* gas-phase reaction CoCl₂ + CH₃CH(CH₃)OH → Co(CH₃CH(CH₃)O)Cl + HCl: ωB97X-D3(BJ) Co-Cl distance (reacting bond in the first reactant) 2.09 Å, Co-Cl Mayer bond order (reacting bond in the first reactant) 1.13, Hirshfeld charge on the Co in the first reactant 0.44 e, H-O distance (reacting bond in the second reactant) 0.96 Å, H-O Mayer bond order (reacting bond in the second reactant) 0.98